DFT results

bare W(110) slab, reaction Ru(EtCp)2 → C14H17Ru* + H* (by C-H scission; Ru(EtCp)2 = bis(ethylcyclopentadienyl)ruthenium) at a full inhibitor layer of acetylacetone (enol) (bound by Hacac → C5H7O2* + ½ H2; 2.7 per nm²), less one molecule per cell,, 1.48 nm² surface unit cell, gas-phase pressure of 10 Pa by transition-state theory on rev-vdW-DF2//r2SCAN+rVV10 (remark: not checked against measurements; a spectator ligand has slipped on or left its metal; with estimated vibrations) => Arrhenius activation energy of the surface reaction starting from the adsorbed state at 250 °C 0.52 eV, lg(k/s⁻¹) for the reaction starting from the adsorbed state, 250 °C 8.1, common logarithm of the rate coefficient for the reverse process (per second) at 250 °C 4.9, base-10 logarithm of the reactive sticking coefficient, 250 °C 0.0